Calculated properties

[PET-OMat-S (machine-learned potential)] Pt₇SbS₈ in #1, pair arrangement: intermediate: pair association energy (negative favors association) = 0.676 eV
[vdW-DF-cx] perovskite KVF₃ in #221, neutral F vacancy, supercell size: 40 atoms, reference: pure elements (remark: not the ground state; doubtful: it includes the strain energy of another functional's geometry): formation energy = 6.08 eV
[DFT-r2SCAN] VTi₃C₃N(112̄0) slab in #160, 4.5 Å thin film: calculated E_gap = 0.00 eV
[DFT-HSE06] Pb4CdSeS2Te2 in C2/m: crystal density = 7.721 g/cc, average distance from each atom to its closest neighbor = 2.965 angstrom, unit cell dimension a = 35.51 angstrom, lattice parameter b = 4.333 angstrom, c-axis length = 7.508 angstrom, lattice angle β of the conventional cell = 94.14 degrees
[DFT-PBEsol] In2Al2GaAs4Sb in Imm2: hole effective mass (harmonic mean over directions) = 0.089 m_0, E_mix (ref. In₂Ga₃As₄Sb and In₂Al₃As₄Sb, both Imm2) = -4.23 meV atom⁻¹
[MACE-MPA-0 (machine-learned potential)] Na₄Li₄HfSnO₈ in #2: bulk modulus K = 62 GPa
[DFT-PBEsol] Mg₂Cd₃Te₅(100) slab in #44, 6.9 Å thin film: conduction band minimum below the vacuum level = 3.59 eV
[DFT-r2SCAN] Co5NiCu2 in Pmm2, neutral Ni vacancy, 32-atom cell: electronic density of states near the Fermi level (within about 0.4 eV) = 0.851 states/eV per atom, spin polarization near the Fermi level = -67.55 %, total spin moment per cell = 38.92 μB, maximum local spin moment = 1.970 μB
[DFT-r2SCAN] Ag₃AsO₄ in #218, Ta substituting for As, 25% Ta substitution: electronic density of states near the Fermi level (within about 0.4 eV) = 0.167 states/eV per atom
[DFT-HSE06] SrAsH in P21/m, (110) surface, 12.6 Å film: surface energy = 0.32 J/m²
[HSEsol] ZrV3Mo2N6 in P3m1: electronic density of states near the Fermi level (within about 0.4 eV) = 0.390 states/eV per atom
[DFT-PBEsol] Sc₂C in #164, Ca substituting for Sc, sublattice concentration 1/18: energy of substitution = 1.32 eV
[DFT (LDA)] Ca₂RhIn₃ in #194, neutral Ca vacancy, 36-atom host supercell: electronic density of states near the Fermi level (within about 0.4 eV) = 0.554 states/eV per atom
[MS1] Sr₂MoWO₆ in #12 (remark: doubtful): electronic density of states near the Fermi level (within about 0.4 eV) = 0.359 states/eV per atom
[DFT-HSE06] V₂NiSi₂(001) slab in #12, 15.2 Å thin film (remark: doubtful: it includes the strain energy of another functional's geometry): surface energy = 2.72 J/m²
[DFT-HSE06] In₃Ga₅As₈ in #1, neutral In vacancy (site 3 of 3), 32-atom host supercell: calculated widest gap in the density of states around EF = 0.606 eV, calculated HOMO-LUMO gap = 0.000 eV
[DFT-PBEsol] Tl₂RuCl₂Br₄(001) slab in #12, 5.8 Å thin film: work function φ = 5.81 eV
[PET-MAD-S 1.6 (machine-learned potential)] Sr₂Pd₃AgBi₄ in #115, neutral Pd on the Bi site (site 3 of 3), supercell size: 30 atoms, reference: pure elements: formation energy = 1.28 eV
[DFT-HSE06] Ba₃Au₄ in #148, neutral Ba vacancy, 28-atom host supercell: electronic density of states near the Fermi level (within about 0.4 eV) = 0.409 states/eV per atom
[DFT-HSE06] TaVO5 in P4/n, W substituting for Ta, 1 in 4 (remark: doubtful: the k-mesh, or the interpolation on it, may be too coarse): calculated widest gap in the density of states around EF = 2.616 eV, total spin moment per cell = 0.500 μB, maximum local spin moment = 0.121 μB
[r2SCAN+rVV10] RbMgCl3 in Pm-3m, Pb substituting for Mg, 1 in 7: energy of substitution = 3.10 eV
[DFT-r2SCAN] In₅Al₂P₇ in #1, Cd substituting for In (site 3 of 5), sublattice concentration 1/10: energy of substitution = 1.22 eV
[DFT-r2SCAN] Ta₃AsP₂ in #187, S substituting for P, sublattice concentration 1/8: energy of substitution = -0.17 eV
[DFT-r2SCAN] Ti₂Pd₂AlSb in #122: unit cell dimension a = 6.077 angstrom, c-axis length = 12.15 angstrom
[DFT-PBEsol] NbNi₃(0001) slab in #166, 19.2 Å thin film: electronic density of states near the Fermi level (within about 0.2 eV) = 0.528 states/eV per atom
[DFT-HSE06] HfTi3Pd2 in P4mm, (110) surface, 8.8 Å film: calculated E_gap = 0.00 eV
[DFT-PBEsol] Ga₂AlN₂As in #156, S substituting for As (next to 1 Al and 3 Ga), 25% S substitution (remark: doubtful: the cells may differ in a second way, such as a distortion that only some of them made, so their differences needn't come from the stated change): electronic density of states near the Fermi level (within about 0.4 eV) = 0.187 states/eV per atom
[DFT-HSE06] Mg₂Cd₃S₄Se in #160: calculated E_gap = 2.12 eV
[DFT-HSE06] RbLiZnS₂ in #119: unit cell dimension a = 5.664 angstrom, lattice parameter b = 5.664 angstrom, c-axis length = 13.69 angstrom, crystal density = 3.355 g/cc, average distance from each atom to its closest neighbor = 2.625 angstrom, mean separation ⟨d⟩ between sulfur and its 4 closest neighbors = 2.399 angstrom
[DFT-r2SCAN] SrCaCoMoO₆ in #82: electronic density of states near the Fermi level (within about 0.4 eV) = 0.181 states/eV per atom, maximum local spin moment = 2.673 μB
[HSE03] Sc₂Zr₃Zn₂ in #160 (remark: doubtful: the average over energy may be far from the value at the Fermi level itself, and can even change the other way): electronic density of states near the Fermi level (within about 0.2 eV) = 0.405 states/eV per atom
[DFT-r2SCAN] CuWO₄(001) slab in #14, 7.9 Å thin film (remark: not the ground state): maximum local spin moment = 0.683 μB